{"compound": "orthorhombic Ca₄Al₃Si", "space_group": "Pmm2, No. 25", "method": "r2SCAN", "near-Fermi-level density of states (DOS, window half-width ≈ 0.4 eV) [states/eV per atom]": 0.548}